Simulation summary

We ran DFT (LDA) on TaSb2 in C2/m and found that its density of states within about 0.4 eV of the Fermi energy is 0.206 states/eV per atom. We ran PW91 on Li2Ag3Au3 in P-6m2 (1 + 1 superlattice) and found that its density of states within about 0.4 eV of the Fermi energy is 0.265 states/eV per atom. We ran DFT-PBEsol on Ni2Pd2CoMnFe2 in Pmmm (2 + 2 superlattice) and found that its density of states within about 0.4 eV of the Fermi energy is 1.014 states/eV per atom, its spin polarisation near the Fermi level is -21.98 % and its maximum spin magnetic moment on a single atom is 2.965 Bohr magnetons. When AgGaO2 in P3m1 is calculated with DFT (LDA), the density of states within about 0.4 eV of the Fermi energy is 0.173 states/eV per atom.